First-principles data

substitutional O on an As site near the Al2O3/In0.5Ga0.5As(001) interface with As-terminated In0.5Ga0.5As, site 4.4 Å inside In0.5Ga0.5As from interface 1, where the upper (001) face of In0.5Ga0.5As, terminated by As, meets Al2O3, with 2 Ga and 2 In nearest neighbours by HISS (remark: one site in one model; a metastable level in HSE06; includes a wider rearrangement of the stack; the same calculation in HSE06 missed its lab check) -> transition level above valence band of In0.5Ga0.5As (0/-1) 0.40 eV